Simulation summary

SrCuScS$_3$ [Cmcm, orthorhombic] by r2SCAN → donor level depth E$_C$ − E$_D$ (hydrogenic model) 49.8 meV, a$_B$* of a hydrogen-like donor 8.4 Å, static permittivity ε$_s$ in the screened Coulomb potential of a point charge 17.3
CaLu$_2$O$_4$ [Pnma, orthorhombic] by PBEsol → donor level depth E$_C$ − E$_D$ (hydrogenic model) 23.3 meV, a$_B$* of a hydrogen-like donor 10.8 Å, static permittivity ε$_s$ in the screened Coulomb potential of a point charge 27.9